At the PET-OMat-S (machine-learned potential) level, ordered Sc0.75In0.25N (space group P4/mmm, no. 123) shows a min. optical phonon freq. at Γ (imag. as negative) of 117.8 cm⁻¹.
According to PBE, ordered In0.5Al0.5Sb (space group Pmm2, no. 25) has a mean atomic volume of 26.0 A^3/atom.